Computed values

| compound | space group | case | method | remark | result | measured |
|---|---|---|---|---|---|---|
| monoclinic Zr4AlGe7 | C2 | - | GAM | - | average DOS within approximately ±0.4 eV of the Fermi level 0.231 states/eV per atom | - |
| bowieite (Rh2S3) | - | (010) face, 6.0 Å film | DFT-r2SCAN | - | calculated Eg 0.0 eV | bulk Rh2S3 (orthorhombic, Pbcn): band gap = 0.8 eV (thermal gap) |
| hexagonal CrPdAs | P-62m | (10-10) face, 16.8 Å film | DFT-PBEsol | - | E_surf 1.3 J m-2 | - |
| rhombohedral GeSb3 | R-3m | - | r2SCAN+SOC | - | average DOS within approximately ±0.4 eV of the Fermi level 0.332 states/eV per atom | - |
| monoclinic Ti2NbPd8 | C2/m | - | optB88-vdW | doubtful: it includes the strain energy of another functional's geometry | formation energy -0.5 eV/atom | - |
| tetragonal Rb2ZrBr6 | I4/m | neutral argon interstitial defect, 36-atom cell | DFT-HSE06 | - | calculated largest energy gap near the Fermi level 3.797 eV; calculated energy gap between occupied and unoccupied states 3.797 eV | - |
| trigonal Hf3CrAl2C2 | P3m1 | neutral oxygen interstitial defect, 32-atom cell | DFT-PBEsol | - | average DOS within approximately ±0.4 eV of the Fermi level 0.437 states/eV per atom; spin polarization around the Fermi energy 3.90 %; total spin magnetic moment of the cell 4.103 μ_B; largest atomic spin magnetic moment 1.122 μ_B | - |
| tetragonal Fe6CoPt2Ni | P4mm | (110) face, 7.7 Å film | DFT (LDA) | - | average DOS within approximately ±0.2 eV of the Fermi level 1.015 states/eV per atom; spin polarization around the Fermi energy -53.82 %; largest atomic spin magnetic moment 3.150 μ_B | - |
| tetragonal AuAg2In | I4/mmm | - | DFT-PBEsol | - | atomic volume 18 Å³ per atom | - |
| MgSn4Te5 | R-3m | - | DFT-PBEsol | - | frequency of the lowest Γ-point optical mode (negative values denote imaginary frequencies) 40.12 cm-1 | - |
| orthorhombic NiSi | Pmmn | zinc dopant on a silicon site, 1 in 16 | AM05 | - | average DOS within approximately ±0.4 eV of the Fermi level 0.239 states/eV per atom | - |
| YAlSn2 | P4/mmm | neutral H interstitial, 32-atom cell | DFT-PBEsol | - | average DOS within approximately ±0.4 eV of the Fermi level 0.433 states/eV per atom | - |
| orthorhombic ordered AlP0.625Sb0.375 | Amm2 | sulfur dopant on a phosphorus site (site 1 of 4), 1 in 20 | r2SCAN+SOC | doubtful: it includes the strain energy of another functional's geometry | substitutional energy 0.4 eV | - |
| Ba2MgGa3Al4 | P-4m2 | neutral Al vacancy (site 2 of 3), 30-atom cell, from the pure elements | r2SCAN+SOC | doubtful: it includes the strain energy of another functional's geometry | E_f 0.9 eV | - |
| monoclinic H2Cu3O2F4 | P21/c | sulfur dopant on an oxygen site, 1 in 8 | DFT-r2SCAN | not the ground state | a-axis lattice constant 5.577 Å; cell length b 4.825 Å; c 9.976 Å; average distance from the dopant site to its nearest neighbor 1.386 Å; per-atom volume change ΔV/V0 3.023 % | - |
| cubic Ba6ZrS8 | Fm-3m | arsenic dopant on a sulfur site (5-fold site), 1 in 16 | DFT (LDA) | - | total spin magnetic moment of the cell 1.002 μ_B; largest atomic spin magnetic moment 0.293 μ_B | - |